DFT results

At the HSE level, SrBi2S4 [Cmcm] shows a theoretical electronic band gap of 1.6 eV.
At the HSE level, CeV₃(BO₃)₄ [R32, rhombohedral] shows a theoretical electronic band gap of 3.0 eV.
At the HSE level, Ag₃Au₇Zn₂ [P2/m, monoclinic] shows a theoretical electronic band gap of 0.0 eV.
According to HSE, Rb₄Ce₃MnS₈ [R3̄m, rhombohedral] has a theoretical electronic band gap of 0.0 eV.
At the HSE level, Ag₈GeS₆ [Pna2₁, orthorhombic] shows a theoretical electronic band gap of 1.5 eV. Experiment gives it a band gap of 1.39 eV (single crystal, photocurrent quantum yield spectra).
At the HSE level, Rb₂CeAg₂Se₄ [C2/m, monoclinic] shows a theoretical electronic band gap of 1.1 eV.
According to r2SCAN+rVV10, Tl₃Sc₃HfTe₈ [R3̄m, rhombohedral] has a theoretical electronic band gap of 0.2 eV.
According to HSE, RbCuTiSeS₂ [P2₁/m, monoclinic] has a theoretical electronic band gap of 1.0 eV.